Calculated properties

compound  space group  case  method  remark  result  observed
CuMoP2S6  C2  -  rev-vdW-DF2  -  density 3.537 g cm⁻³; ⟨d_NN⟩ 2.131 angstrom; unit-cell edge length a 5.905 angstrom; unit-cell edge length b 10.38 angstrom; c-axis length 6.621 angstrom; β (conventional cell) 106.8 degrees  -
Ni3Al4  C2/m  -  PBEsol  -  unit-cell edge length a 8.648 angstrom; unit-cell edge length b 3.277 angstrom; c-axis length 6.125 angstrom; density 5.455 g cm⁻³; ⟨d_NN⟩ 2.442 angstrom; β (conventional cell) 95.12 degrees  -
ordered GaAs0.75Sb0.25  Amm2  -  PET-OMat-S (machine-learned potential)  -  volume 25.4 Å3/atom  -
ordered Sr0.5Ca0.5Cd2Bi2  P2/m  +3% (001) biaxial strain, out-of-plane dimension fixed  PBE+D3(BJ)  doubtful: the average over energy may be far from the value at the Fermi level itself, and can even change the other way  average DOS within approximately ±0.2 eV of the Fermi level 0.050 states/eV per atom  -
NiAl7  C2/m  -  PBEsol  -  unit-cell edge length a 17.91 angstrom; unit-cell edge length b 2.822 angstrom; c-axis length 4.769 angstrom; density 3.421 g cm⁻³; ⟨d_NN⟩ 2.665 angstrom; β (conventional cell) 94.37 degrees  -
YLuPBi  R3m  -  MACE-MPA-0 (machine-learned potential)  -  compression modulus 67 GPa  -
Hf2N2Te  P-3m1  -  SevenNet-0 (machine-learned potential)  -  compression modulus 146 GPa  -
KFeF3  P4/mmm  -  PBEsol  -  average DOS within approximately ±0.4 eV of the Fermi level 0.666 states/eV per atom; highest spin magnetic moment among all atomic sites 3.516 μ_B  KFeF3 (perovskite, Pm-3m): ordered moment 4.4 μB (for Fe, neutron diffraction)